Computed values

Within BEEF-vdW on rescaled rev-vdW-DF2 geometries, subsurface interstitial B under the Rh(110) surface (1.6 B atoms/nm², most stable site 2.15 to 4.3 Å deep) (remark: the same calculation in rev-vdW-DF2 missed its lab check on pure metals) is found to have a solution energy of boron with respect to gaseous BH₃ less 3/2 H₂ (exothermic negative) of -1.04 eV and an energy difference ΔE with respect to B at the surface adsorption site of 0.50 eV.
Within BEEF-vdW on rescaled rev-vdW-DF2 geometries, Mo(100) with subsurface interstitial N (N in its lowest-energy position at depths up to 2.15 Å, 1.3 atoms nm⁻²) (remark: the same calculation in rev-vdW-DF2 missed its lab check on pure metals; run without spin, though it may be magnetic) is found to have a solution energy of nitrogen with respect to gaseous NH₃ less 3/2 H₂ (exothermic negative) of 0.77 eV.